DFT results

| crystal | space group | case | theory | remark | result |
|---|---|---|---|---|---|
| Al$_8$Cr$_4$Tb(1 1 0) surface | I4/mmm | terminated by half a plane of Cr, with 2 Al beneath | r²SCAN | 4f moments left out | site-projected magnetic moment of the outermost Cr atoms 3.41 Bohr magnetons |
| Pt$_3$Co$_8$(3 1 $\bar{2}$) surface | C2/m | Pt3Co8-terminated, with Pt3Co8 beneath | r²SCAN | - | site-projected magnetic moment of the outermost Co atoms 2.10 Bohr magnetons; site-projected magnetic moment of the outermost Pt atoms 0.36 Bohr magnetons |
| Ti$_6$Sr$_2$O$_{13}$(2 0 $\bar{1}$) surface | C2/m | O-terminated, with O and Sr beneath | r2SCAN+U | - | site-projected magnetic moment of the outermost Ti atoms 0.63 Bohr magnetons |
| GaZnRh$_4$Fe$_2$(1 0 1) surface | P4/mmm | terminated by half a plane of ZnGa, with 2 Rh beneath | r²SCAN | - | site-projected magnetic moment of the outermost Rh atoms 0.65 Bohr magnetons; site-projected magnetic moment of the outermost Fe atoms 3.38 Bohr magnetons |
| UPb | I41/amd | (101) surface, ending in Pb over U | r²SCAN | - | site-projected magnetic moment of the outermost U atoms 2.90 Bohr magnetons |
| Pu$_3$Si$_2$(1 0 0) surface | P2$_1$/c | Si-terminated, with Pu beneath | r²SCAN | - | site-projected magnetic moment of the outermost Pu atoms 5.13 Bohr magnetons |
| V5P3 | P63/mcm | (10-12) surface, ending in P over V | r²SCAN | - | site-projected magnetic moment of the outermost V atoms 0.04 Bohr magnetons |
| Gd5Ir2 | C2/c | (001) surface, ending in GdIr over Gd | r²SCAN | - | site-projected magnetic moment of the outermost Gd atoms 7.17 Bohr magnetons |
| C14 Fe$_2$Ta(10$\bar{1}$1) surface | - | terminated by half a plane of Fe, with 2 Fe beneath | r²SCAN | - | site-projected magnetic moment of the outermost Fe atoms 2.81 Bohr magnetons |
| V3Sn | Pm-3n | (111) surface, ending in half a plane of V over Sn | r²SCAN | - | site-projected magnetic moment of the outermost V atoms 2.13 Bohr magnetons |
| MnSrSb$_2$(1 0 2) surface | P4/nmm | MnSb-terminated, with Sr beneath | r2SCAN+rVV10 | - | site-projected magnetic moment of the outermost Mn atoms 4.20 Bohr magnetons |
| Pt$_3$Ni(0001) surface | P6$_3$/mmc | Pt3Ni-terminated, with Pt3Ni beneath | r²SCAN | - | site-projected magnetic moment of the outermost Ni atoms 1.20 Bohr magnetons |